Q: What does DFT (LDA) give for ZrO2 in the tetragonal P42/nmc structure with Fe replacing 18.8% of the cations, charge-balanced by vacancies on 4.69% of the O sites (zero pressure, one Zr26Fe6O61 SQS) (remark: not checked against measurements; the gap is narrow, which makes responses unsure)?
A: The mean high-frequency relative permittivity is 6.04.

Q: What does DFT-r2SCAN give for polar orthorhombic (Pca21) HfO2 with Pb on 3.12% of the cation sites and compensating vacancies on 1.56% of the O sites (stress-free, one quasi-random Hf31PbO63 cell) (remark: not checked against measurements)?
A: The mean high-frequency relative permittivity is 4.77.

Q: What does DFT (LDA) give for tetragonal (P42/nmc) ZrO2 with Ca on 3.12% of the cation sites and compensating vacancies on 1.56% of the O sites (clamped to the polar phase's (111) plane at +1% biaxial strain, in its own lowest orientation, one quasi-random Zr31CaO63 cell) (remark: not checked against measurements)?
A: The mean high-frequency relative permittivity is 5.49.

Q: What does r²SCAN+rVV10 give for Hf0.5Zr0.5O2 in the tetragonal P42/nmc structure with Zn replacing 3.12% of the cations, charge-balanced by vacancies on 1.56% of the O sites (epitaxially strained to the (111) plane of the polar phase at -2% biaxial strain, in its own lowest-energy orientation, single Zr16Hf15ZnO63 SQS) (remark: not checked against measurements; the tetragonal cell is distorted, and is tetragonal only on average)?
A: The mean high-frequency relative permittivity is 4.82.

Q: What does DFT (LDA) give for polar orthorhombic (Pca21) HfO2 with Al on 12.5% of the cation sites and compensating vacancies on 3.12% of the O sites, with the dopants filling adjacent cation planes in turn, normal to the polar phase's c axis (stress-free, Hf28Al4O62 cell) (remark: not checked against measurements)?
A: The mean high-frequency relative permittivity is 4.91.

Q: What does DFT-r2SCAN give for Hf0.5Zr0.5O2 in the polar orthorhombic Pca2_1 structure with Gd replacing 6.25% and Sc replacing 6.25% of the cations, charge-balanced by vacancies on 3.12% of the O sites (zero pressure, one Hf14Zr14Gd2Sc2O62 SQS) (remark: not checked against measurements; the polar phase is strongly distorted)?
A: The mean high-frequency relative permittivity is 4.77.

Task: estimate the r²SCAN+rVV10 result for tetragonal (P42/nmc) HfO2 with Ge on 25% of the cation sites (stress-free, one quasi-random Hf24Ge8O64 cell) (remark: not checked against measurements; the tetragonal cell is distorted, and is tetragonal only on average; the cell is held, and may deform if free).
Answer: mean high-frequency relative permittivity 4.57

Task: estimate the r²SCAN+rVV10 result for tetragonal P42/nmc HfO2 with Ti substituting 6.25% of the cations (epitaxially strained to the (111) plane of the polar phase at 0% biaxial strain, in its own lowest-energy orientation, single Hf30Ti2O64 SQS) (remark: not checked against measurements; the tetragonal cell is distorted, and is tetragonal only on average).
Answer: mean high-frequency relative permittivity 4.80

Task: estimate the DFT (LDA) result for Y,F-codoped monoclinic ZrO2 (P21/c) with Y on 3.12% of cation sites and F on 1.56% of anion sites (zero pressure, one Zr31YO63F SQS) (remark: not checked against measurements).
Answer: mean high-frequency relative permittivity 5.23

Task: estimate the DFT (LDA) result for monoclinic (P21/c) ZrO2 with Ga on 3.12% of the cation sites and Ta on 3.12% of the cation sites (stress-free, one quasi-random Zr30GaTaO64 cell) (remark: not checked against measurements).
Answer: mean high-frequency relative permittivity 5.31

Task: estimate the r²SCAN+rVV10 result for Hf0.5Zr0.5O2 with the tetragonal P42/nmc structure (epitaxially strained to the (111) plane of the polar phase at +1% biaxial strain, in its own lowest-energy orientation, single Hf16Zr16O64 SQS) (remark: not checked against measurements).
Answer: mean high-frequency relative permittivity 4.92

Q: What does r²SCAN+rVV10 give for tetragonal (P42/nmc) HfO2 with Al on 12.5% of the cation sites and compensating vacancies on 3.12% of the O sites (stress-free, one quasi-random Hf28Al4O62 cell) (remark: not checked against measurements; the tetragonal cell is distorted, and is tetragonal only on average)?
A: The mean high-frequency relative permittivity is 4.48.

Q: What does DFT (LDA) give for tetragonal P42/nmc Hf0.5Zr0.5O2 with Ce substituting 12.5% of the cations (epitaxially strained to the (111) plane of the polar phase at +2% biaxial strain, in its own lowest-energy orientation, single Hf14Zr14Ce4O64 SQS) (remark: not checked against measurements; the tetragonal cell is distorted, and is tetragonal only on average)?
A: The mean high-frequency relative permittivity is 5.68.

Q: What does DFT (LDA) give for monoclinic (P21/c) ZrO2 with La on 12.5% of the cation sites and compensating vacancies on 3.12% of the O sites (stress-free, one quasi-random Zr28La4O62 cell) (remark: not checked against measurements)?
A: The mean high-frequency relative permittivity is 5.19.

Task: estimate the r²SCAN+rVV10 result for Ti-doped polar orthorhombic HfO2 (Pca2₁) with Ti on 25% of cation sites (zero pressure, one Hf24Ti8O64 SQS) (remark: not checked against measurements).
Answer: mean high-frequency relative permittivity 5.29

Q: What does DFT-r2SCAN give for tetragonal (P42/nmc) Hf0.5Zr0.5O2 co-doped with 6.25 at.% Ga and 6.25 at.% Ta (cation basis) (zero pressure, one Hf14Zr14Ga2Ta2O64 SQS) (remark: not checked against measurements; the tetragonal cell is distorted, and is tetragonal only on average; the cell is held, and may deform if free)?
A: The mean high-frequency relative permittivity is 4.79.